optB86b-vdW gives AlAg [#156] a DOS within ~0.2 eV of EF of 0.288 states/eV per atom. SevenNet-l3i5 (machine-learned potential) predicts that In2O [#224] has a lowest zone-center optical phonon frequency (negative if imaginary) of -101.4 cm-1. GGA-PBE gives GeSi2O6 [#5] (+4.5% shear strain between [100] and [010]) an average nearest-neighbor distance ⟨dNN⟩ of 1.645 Å, a minimum first-shell distance around Si of 1.627 Å and a distance from Si to its farthest first-shell neighbor of 1.639 Å. GGA-PBEsol gives HfZrS4 [Pc] an atomic volume of 19 Å^3/atom. GGA-PBEsol gives cubic TiSrO3 (+2.4% uniaxial strain along [111]) a strain energy of 5.641 meV/atom and an applied uniaxial stress (σ > 0 for tension) of 6.531 GPa. RPBE predicts that BaC8 [#70] has an atomic volume of 13 Å^3/atom. PET-OMAD-S (machine-learned potential) predicts that TaZrSi2 [#11] (-2.4% uniaxial strain along [001], other dimensions held) has a strain energy of 7.935 meV/atom and an applied uniaxial stress (σ > 0 for tension) of -6.515 GPa. DFT-LDA gives ordered W0.5Mo0.5O3 [#99] (at 3 GPa) an atomic volume of 13 Å^3/atom. PBE0@PBE gives Si3GeN4SeO [#1] (+1.5% biaxial strain in the (100) plane, other dimensions held) a calculated minimum vertical band gap of 5.690 eV. GGA-PBE gives face-centered cubic Ag a bulk modulus of 93 GPa. As measured, it has a bulk modulus of 100.7 GPa (fcc). GGA-PBEsol gives InSc2YN4 [#119] (-1% uniaxial strain along [001]) an atomic volume of 12 Å^3/atom. GGA-PBE gives ordered Ga0.75Al0.25P0.5Sb0.5 [#25] (on the lattice of Ga3AlAs2Sb2) an average nearest-neighbor distance ⟨dNN⟩ of 2.549 Å and an average distance from the P site to its 4 nearest neighbors of 2.507 Å.